PBEsol predicts that Hf-site-substituted SrHfO₃ in the perovskite structure (6 Sn per 8 f.u.) (one quasi-random cell, stress-free, space group P-1, pseudocubic axes a ≤ b ≤ c) (remark: the same calculation in PBEsol on the r2SCAN+rVV10 structure missed its lab check) has an optical dielectric constant along the a axis of 4.39, an ε_∞ along b of 4.42 and a high-frequency dielectric constant along c of 4.39.
rev-vdW-DF2//r2SCAN+rVV10 predicts that HNMe2 adsorbed on bare rutile GeO2(110) (coverage 0.93 per nm², intact) (remark: depends on the slab's thickness) has an adsorbate binding energy E_b (more negative = stronger binding) of -2.12 eV.
r2SCAN+rVV10 predicts that the etch reaction 1/2 Cu2O(s) + HCl(g) + CO(g) → CuCl(CO)(g) + 0.5 H2O(g) of bulk Cu2O (Pn-3m) has an energy change of the overall reaction per etched atom of -0.40 eV.
LC-ωPBE-D3(BJ)/SMD//B3LYP-D4 predicts that Ge-Ge bond cleavage by HF in the germanium cluster model Ge(GeH₃)(OH)₂-GeH₃ in water (1 further explicit water, etchant at 1 mol/L, direct path with no adduct) (remark: this method missed its lab check; the change with temperature is unreliable; ωB97M-V's barriers for Ge and SiGe are far above those from measured etch rates) has a log10 of the per-bond transition state theory rate in s⁻¹ at 80 °C in 1 M etchant of -17.7.
r2SCAN+rVV10 gives ML TiOCl₂ (structure type: NbOI₂) (second-lowest form kept from a search in a 1×2 cell, on the polar form's lattice, space group Pmma) (remark: not checked against measurements; only roughly relaxed, and may have returned to the polar or another known form) a total energy minus that of the polar form of -1 meV per 8-atom cell, a magnitude of the potential step across it of 0.00 V and a thickness t between the top and bottom planes of atoms of 3.36 Å.
r2SCAN ΔSCF on r2SCAN+rVV10 geometries gives a C atom (bonded to 3 H and C) of intact adsorbed EtSH on bare Pt(111) (coverage 0.94 per nm²) (remark: its lab check passed, but had no case like this) a C 1s BE (vs. E_F, one-point calibration to experiment) of 284.37 eV.
rev-vdW-DF2 predicts that the band of the Si-O stretch of OH bonded to Si (mixed with the motion of the slab's own bonds; bend of OH bonded to Si; the higher in wavenumber of 2 such; 2 modes per cell) at the reacting site after the step O-H* + SiMe3(OEt) → O-SiMe2(OEt)* + CH4 on alpha-cristobalite SiO₂ (101) surface carrying 4.9 × 10¹⁴ single silanols/cm² (1.6 nm² cell) (remark: such values missed their lab check in r2SCAN+rVV10; the product may have lower forms) has an intensity-weighted average harmonic wavenumber of 957 1/cm.
r²SCAN predicts that a vacancy of N next to interstitial H in beta-Si3N4 (P63/m) (on the N site with 3 Si neighbours at a mean 1.73 Å, net spin 1 μB at charge +1 and 0 μB at charge 0, in a metastable form at charge 0) (remark: one charge is never the lowest (negative U); a lower electronic state was found; such values missed their lab check) has an E_rel (q = +1, from the q = 0 geometry) of 1.27 eV, a Huang–Rhys factor S for relaxation in charge state +1 from the geometry of charge state 0 of 32, an energy of the effective phonon mode at charge +1, 1D configuration coordinate for the +1/0 transition of 35 meV, an E_rel (q = 0, from the q = +1 geometry) of 1.49 eV, a Huang–Rhys factor S for relaxation in charge state 0 from the geometry of charge state +1 of 29 and an energy of the effective phonon mode at charge 0, 1D configuration coordinate for the +1/0 transition of 47 meV.
r²SCAN gives Al at an Ti site in a-Ti₃₅Al₁₅N₅₀ (mean over sites) (remark: not checked against measurements; a learned potential made the glass; sites were chosen for an easy hop of the host's atom) an impurity–vacancy binding energy with a neighboring V_Ti (positive values mean attraction) of -0.03 eV and an activation energy offset from titanium self-diffusion by vacancy hopping (migration energy difference minus vacancy binding energy) of -0.24 eV.
HSE06 gives Ru on W's site beside an adatom of H in free-standing monolayer 2H-WSe2 (remark: the same atoms are lower as another defect; such sites, shapes and spins missed their lab check) an overall spin moment when the charge is -1 of 0.0 μB, a d_min(Ru–Se) in charge state -1 of 2.39 Å, a Bader charge of the Ru atom in charge state -1 of 0.20 e, a d_min(H–Se) in charge state -1 of 1.50 Å, a vertical height of H above the outermost atomic layer of the monolayer, charge state -1 of 1.13 Å and a Bader charge of the H atom in charge state -1 of -0.13 e.
optB88-vdW//PBE0-D3(BJ) gives the gas-phase reaction CH2CNCCH → CHCNC + CH2 (remark: not checked against measurements) an enthalpy of reaction at 298 K of 414.0 kJ/mol.
r2SCAN on HSE06 geometries predicts that Ca on Ga's site next to a vacancy of O in β-Ga2O3 (C2/m) (charge +2, spin 1/2, on the Ga site with 4 O at a mean 1.84 Å and the O site with 3 Ga at a mean 1.91 Å, about C1 symmetry) has a total net spin on calcium atoms of 0.00 electrons, a total net spin on gallium atoms of -0.02 electrons and a total net spin on oxygen atoms of 1.03 electrons.
r²SCAN predicts that a Zn atom (neighbours O at 1.93, 1.95 and 2.02 Å; H at 1.75 Å; nearest metal Zn at 2.67 Å; 1.75 Å from the defect) at an O vacancy with one H 3.3 Å away (charge 0; as H on metal; the missing O was bonded to 4 Zn; the metals nearest to the vacant site are In at 1.8 Å, Zn at 2.0 Å, Zn at 2.1 Å, In at 2.5 Å and Zn at 3.4 Å) in amorphous In-Zn mixed oxide with a molar In-to-Zn ratio of 1:5 (remark: not checked against measurements; a learned potential made the glass; it may ionize in a larger cell; the isotropic part lacks core polarization; this form is never the stable one in HSE06) has a zinc-67 isotropic hyperfine constant of -10.6 MHz, a smallest-magnitude ⁶⁷Zn A-tensor principal component of -8.1 MHz, a ⁶⁷Zn hyperfine coupling A_yy (intermediate-magnitude principal value) of -11.3 MHz and a ⁶⁷Zn hyperfine coupling A_zz (largest-magnitude principal value) of -12.6 MHz.
ωB97M-V/C-PCM//B3LYP-D4 predicts that the aqueous cleavage of the Si-Si bond of Si(OH)3-Si(SiH3)3 (a cluster model of silicon) by water (3 further explicit waters, in pure water, an alternative to the lowest path found, associative path) (remark: this method missed its lab check) has an overall free-energy barrier ΔG‡ (25 °C, largest climb from the reactants or any earlier minimum) of 79.1 kJ/mol.
B3LYP-D4/C-PCM predicts that the third transition state in the aqueous cleavage of the Si-Si bond of SiH(OSiH3)(SiH3)-SiH3 (a cluster model of silicon's native oxide) by OH⁻ with N(CH3)4⁺ (3 further explicit waters, etchant at 1 mol/L, its parts already together, associative path; at this point: H transfer) has a d(Si–Si) for the bond to the leaving group of 4.069 Å and an unsigned wavenumber of the imaginary mode of 850 1/cm.
r²SCAN gives InP (F-43m) with Sn on 3.12% of the P sites (6.1×10²⁰ cm⁻³) (periodic array of neutral dopants, at the undoped r2SCAN+rVV10 lattice, no spin-orbit coupling) (remark: not checked against measurements; its carriers are neither clearly free nor bound; the valence band edge is ill-defined) a calculated average position of the spin-minority impurity-derived gap band with respect to the valence band top of 0.14 eV, a calculated minimum energy E_min of the impurity-derived minority-spin gap states (vs. VBM) of 0.00 eV, a calculated top of the spin-down (minority) in-gap impurity band, referenced to the valence band top of 0.31 eV, an occupancy of the minority-spin in-gap impurity band of 71 %, a degree of localisation on Sn of the minority-spin impurity band in the gap of 22 % and a degree of localisation of the minority-spin in-gap impurity band on the atoms neighbouring Sn of 18 %.
r2SCAN ΔSCF on r2SCAN+rVV10 geometries gives a Cl atom (bonded to 2 In of the surface) of reacted TiCl4 (split into Cl3Ti (on In and O) and Cl (on In)) on clean In₂O₃(111) (bixbyite, space group Ia-3) (coverage 0.56 per nm²) (remark: not checked against measurements; other products may be lower) a Cl 2p3/2 binding energy shift relative to Cl bonded to Ti in gas-phase TiCl₄ of -2.49 eV, an initial-state contribution to the Cl 2p3/2 core-level shift relative to Cl bonded to Ti in gas-phase TiCl₄ of -1.16 eV and a final-state term of ΔBE(Cl 2p3/2) vs. gas-phase TiCl₄ (reference Cl bonded to Ti) of -1.33 eV.
HSE06 gives a S-vacancy complex in α-germanium (at the measured lattice, charge -1, spin 1/2, about Cs symmetry, nucleus: Ge with 4 Ge at 2.46 to 2.53 Å, 2.53 Å from the atom with the most spin, mean of 2 alike) (remark: probably depends on the cell's size; sensitive to the k-mesh; the isotropic part lacks core polarization) an a_iso(⁷³Ge) of -28.7 MHz and a ⁷³Ge anisotropic hf coupling A_aniso (A∥ = A_iso + 2A_aniso) of -3.54 MHz.
HSE06 predicts that Bi substituting for La in A-type lanthana (charge +1, spin 1/2, about C3v symmetry, nucleus: O with 5 La at 2.53 to 2.77 Å, 3.15 Å from the atom with the most spin, mean of 3 alike) (remark: this charge is never the stable one) has an isotropic part of the ¹⁷O hyperfine tensor of -8.98 MHz, a uniaxial hyperfine constant b of the oxygen-17 nucleus (A∥ = a + 2b) of -9.28 MHz, a nuclear quadrupole coupling constant of ¹⁷O of -1.04 MHz, a quadrupole asymmetry parameter of 0.66, a N↑ − N↓ in the atom's Voronoi cell of 0.057 electrons and a s contribution to the site's PAW-sphere spin magnetisation of 0.001 electrons.
LAK on r2SCAN geometries predicts that a Ga atom (bonded to 5 O; to 4 O without the defect; 2.40 Å from the defect) at interstitial H (charge -1; as a hydroxyl; nearest metals Ga at 2.4 Å, Zn at 2.7 Å, Ga at 2.7 Å, Ga at 3.0 Å and Zn at 3.1 Å) in amorphous Ga-Zn mixed oxide with a molar Ga-to-Zn ratio of 2:1 (remark: such values missed their lab check; a learned potential made the glass; metals trap two of the electrons; the sign means little, as η is near 1) has a ⁷¹Ga NMR quadrupolar coupling parameter C_Q of 15.1 MHz.
PBEsol ΔSCF on HSE06 geometries predicts that an N atom (bonded to 3 Si at 1.72 to 1.76 Å; 2.7 Å from the defect's centre; 0.3 Å into the amorphous SiO2 from the interface) at a regular Si-Si bond with added NH (charge 0; 0.8 Å into the Si from the interface) in a stack of nitrided SiO₂ film on the Si(001) substrate (remark: atoms' shifts narrowly missed their lab check; one small model of the interface) has a XPS binding-energy shift of N 1s from the same atom's defect-free value of -0.09 eV, an initial-state contribution to the N 1s core-level shift relative to the same atom without the defect of -0.19 eV and a N 1s ΔBE, final-state part (with defect minus without, same atom) of 0.10 eV.
HSE06 predicts that Tc on a lattice site in cubic diamond (carbon) (charge 0, spin 1/2, about D2d symmetry) has a total net spin on carbon atoms of 0.22 electrons and a total net spin on technetium atoms of 0.78 electrons.
r2SCAN+rVV10 + harmonic transition-state theory on rescaled r2SCAN geometries and vibrations gives B migration by the interstitial mechanism in ZrC (Fm-3m) (under 1 bar each of B2H6 and H2, as if the solution stayed dilute and no compound formed) (remark: not checked against measurements) a log10 P (permeability in atoms/m/s, T = 100 °C) of -10.7, a log10 P (permeability in atoms/m/s, T = 400 °C) of 6.4 and a log10 P (permeability in atoms/m/s, T = 800 °C) of 14.4.
r2SCAN+rVV10 gives a wurtzite Al₀.₆₇Sc₀.₃₃N(0001) film sandwiched between two Pt(111) electrodes under short-circuit boundary conditions (8 cation planes thick, ordered alloy with zigzag chains of the rarer cation, fcc Pt strained to fit the film, abrupt single-domain model, with 1 N removed and 1 O added for each outermost cation at its top interface) (remark: not checked against measurements) an energy of the up-polarized state relative to the down-polarized state of 0.13 J/m² and a top-contact voltage for zero energy difference between opposite polarizations, to linear order of -0.06 V.
r2SCAN+rVV10 gives a ferroelectric Pca2_1 Hf₀.₅Zr₀.₅O₂(001) film sandwiched between Au(110) electrodes under short-circuit conditions (8 cation planes thick, ordered alloy, fcc Au strained to fit the film, abrupt single-domain model, polarization counted from cubic fluorite) (remark: not checked against measurements; the electrode is strained by up to 6.0%; an electrode reconstructed) an out-of-plane E-field in the film (negative if depolarizing) of 0.5 MV/cm.
r2SCAN+rVV10 gives an antiparallel bilayer of Bi2Se3 in AbCaB CbAcB stacking (sites lettered from the bottom, anions in capitals) (remark: not checked against measurements) a calculated band-gap energy of 0.88 eV.
HSE06 predicts that fluorine incorporated in place of oxygen in an amorphous oxide of In, Ga and Zn in the atomic ratio 1:1:2 (at an O site originally bonded to Ga at 1.90 Å, Zn at 2.08 Å, In at 2.09 Å, Zn at 2.25 Å) (remark: a learned potential made the glass; not checked against measurements; one site in one model; includes a lasting rearrangement of the glass) has a Fermi level, counted upwards from the conduction band minimum, at which the ion takes two electrons and parts into a neutral O vacancy and a distant ion (charge +1) of -0.13 eV.
HSE06 predicts that interstitial O near the a-SiO₂/a-InGaZnO₄ interface in structure model 2 (0.4 Å into the amorphous SiO2 from interface 2, bonded to 2 O at charge +2, bonded to 1 Si + 2 Zn at charge -2) (remark: one site in one model; this method missed its lab check) has an isotropic O-17 hyperfine coupling constant of the atom with the largest spin density, charge state -1 of -51.1 MHz.
r2SCAN-D4//ωB97X-D3(BJ) predicts that the gas-phase protolysis RhF6 + HCOOH → Rh(HCOO)F5 + HF (remark: the same calculation in ωB97M-V missed its lab check on activation energies) has a relative enthalpy of the transition state at 298 K, quartet path, step 1/3, versus separated reactants of 149.0 kJ/mol.
LAK with a full core hole on r2SCAN geometries gives an O atom (neighbours In at 2.07 Å (which has 5 O), In at 2.12 Å (5 O), In at 2.18 Å (6 O), In at 2.22 Å (6 O)) in amorphous oxide with a metal composition of In:Ga:Zn = 10:1:1 (defect-free, quenched sample 6, 1 eV broadening, energy scale calibrated to ZnO's measured peak) (remark: not checked against measurements; a learned potential made the glass) a cross section at the 1st of 3 maxima in the O K-edge NEXAFS spectrum of 1.09 Mb, an oxygen K-edge photoabsorption cross section at peak 2 of 3 of 0.78 Mb and a maximum cross-section of the 3rd of 3 peaks in the O K-edge absorption spectrum of 0.68 Mb.
harmonic transition-state theory on optB88-vdW//rev-vdW-DF2 predicts that BHN(C(CH₃)(NCH₃))(CH₃)* → BN(C(CH₃)(NCH₃))(CH₃)* + H* on the Ru(101̄1) surface (remark: the same calculation in rev-vdW-DF2 missed its lab check on barriers) has a lg(k_fwd/s⁻¹) at 200 °C of 12.4, a lg(k_fwd/s⁻¹) at 300 °C of 12.5, a lg(k_fwd/s⁻¹) at 400 °C of 12.6 and a log10 of the backward rate constant in site⁻¹ s⁻¹ at 300 °C and unit coverages of 6.5.
r²SCAN gives a Ga atom (bonded to 5 O; 3.70 Å from the defect) at an O vacancy holding one H (charge +1; as H on metal; the missing O was bonded to 2 In and 1 Ga; nearest metals Ga at 1.8 Å, In at 2.2 Å, In at 2.3 Å, In at 3.6 Å and Ga at 3.7 Å) in amorphous In-Ga-Zn oxide (In:Ga:Zn = 3:2:1) (remark: not checked against measurements; a learned potential made the glass; without the cell's charged background, about 0.2 eV higher per unit of positive charge; with the core hole its sign may differ) an initial-state gallium 1s core-electron binding energy minus its mean value in the film without defects of -0.09 eV and a change in the atom's initial-state Ga 1s binding energy on introducing the defect of 0.15 eV.